amorphous phase of InGaZnO4 (3 K/ps quench), Ga atom (bonded to 4 O at 1.83 to 1.88 Å) (the higher in coupling of 2 such), no defects, quench #8 / HSE06 on r2SCAN geometries (remark: such values missed their lab check; a learned potential made the glass) / nuclear quadrupole coupling constant C_Q of ⁷¹Ga 12.4 MHz
amorphous indium gallium zinc oxide with an atomic ratio of In:Ga:Zn = 2:1:1, Ga atom (bonded to 5 O at 1.88 to 2.01 Å), no defects, quench #7 / r²SCAN (remark: such values missed their lab check; a learned potential made the glass; the sign means little, as η is near 1) / nuclear quadrupole coupling constant C_Q of ⁷¹Ga -8.6 MHz / asymmetry parameter η of the electric field gradient tensor 0.93
amorphous indium gallium zinc oxide with an atomic ratio of In:Ga:Zn = 3:2:1, Ga atom (bonded to 4 O; to 5 O without the defect; 2.35 Å from the defect) at an O vacancy (charge 0; the missing O was bonded to 2 In and 1 Ga; nearest metals In at 1.7 Å, In at 1.8 Å, Ga at 2.4 Å, In at 3.0 Å and Ga at 3.4 Å) / LAK on r2SCAN geometries (remark: such values missed their lab check; a learned potential made the glass) / nuclear quadrupole coupling constant C_Q of ⁷¹Ga -12.5 MHz
amorphous indium gallium oxide with an atomic In:Ga ratio of 3:1, Ga atom (bonded to 4 O at 1.82 to 1.86 Å) (the lower in coupling of 2 such), no defects, quench #4 / r²SCAN (remark: such values missed their lab check; a learned potential made the glass) / nuclear quadrupole coupling constant C_Q of ⁷¹Ga 9.2 MHz / asymmetry parameter η of the electric field gradient tensor 0.54